Simulation summary

We ran DFT-PBEsol on monoclinic HfW3Pd4Si4 (space group #6) and found that its W–neighbour distance averaged over the 15 closest atoms is 2.933 Å and its Hf–neighbour distance averaged over the 15 closest atoms is 2.961 Å.